barium monoaluminate (space group I-4) | DFT-HSE06 | calculated minimum direct energy gap: 5.86 eV [observed: BaAl2O4 (P63): band gap = 5.8 eV (approximate)]
Bi4SnS7 (space group P-3m1) | DFT-HSE06 | calculated minimum direct energy gap: 1.09 eV
BrClSn (space group Pnma) | DFT-HSE06 | calculated minimum direct energy gap: 3.40 eV
potassium dichloroiodate(I) (space group P4/mmm) | DFT-HSE06 | calculated minimum direct energy gap: 2.18 eV
Br4Cs2I2Pd (space group I4/mmm) | DFT-HSE06 | calculated minimum direct energy gap: 1.44 eV
Hf2N2S (space group P63/mmc) | DFT-HSE06 | calculated minimum direct energy gap: 2.95 eV
silver selenite (space group Cm) | DFT-HSE06 | calculated minimum direct energy gap: 3.72 eV
RbCaI3 (space group Pnma) | DFT-HSE06 | calculated minimum direct energy gap: 5.11 eV
GeN4Si2 (space group P21/m) | DFT-HSE06 | calculated minimum direct energy gap: 5.46 eV | crystallographic density D_x: 3.99 g/cm3 | decomposition energy (negative if stable): 8 meV/atom
Br6Pb4Se (space group Cm) | DFT-r2SCAN | calculated minimum direct energy gap: 2.44 eV [observed: Br6Pb4Se (Imm2): optical gap = 1.6 eV (reflection spectra)]
RbKAu2 (space group R-3m) | DFT-r2SCAN | calculated minimum direct energy gap: 2.50 eV
potassium lithium antimonide KLi2Sb (space group Fm-3m) | DFT-HSE06 | calculated minimum direct energy gap: 2.38 eV | crystallographic density D_x: 3.13 g/cm3 | decomposition energy (negative if stable): 78 meV/atom
potassium lithium yttrium fluoride KLi2YF6 (space group Fm-3m) | DFT-HSE06 | calculated minimum direct energy gap: 7.45 eV | crystallographic density D_x: 4.09 g/cm3 | decomposition energy (negative if stable): 275 meV/atom
Rb2ZrO3 (space group Cmcm) | DFT-HSE06 | calculated minimum direct energy gap: 5.12 eV
AsGa3O6 (space group P-3) | DFT-HSE06 | calculated minimum direct energy gap: 5.23 eV
FKMoO3 (space group P-6m2) | DFT-HSE06 | calculated minimum direct energy gap: 5.43 eV | crystallographic density D_x: 2.30 g/cm3 | decomposition energy (negative if stable): 112 meV/atom